Computed values

compound & space group & functional & remark & mixing energy relative to HfV$_3$O$_8$ and HfNb$_3$O$_8$ in the Pmmm structure [meV atom⁻¹] \\
\hline
HfNb$_2$VO$_8$ & Pmmm & PET-OMat-S (machine-learned potential) & doubtful: the cell and its end members may not have kept one structure & -86.30 \\